Calculated properties

| crystal | method | remark | result |
|---|---|---|---|
| Hf(0001)–bixbyite-type In₂O₃(110) interface | r2SCAN+rVV10 | the interface didn't stay intact; this method failed its lab check | ideal work of separation 5.13 J/m2; min(W_sep, 2γ_metal) 4.33 J/m2; wetting angle 0 ° |
| Zr/ZrO₂ interface | r²SCAN | a learned potential made the glass | work function of the separated electrode 3.427 eV; unrelaxed Wad 4.237 J/m2 |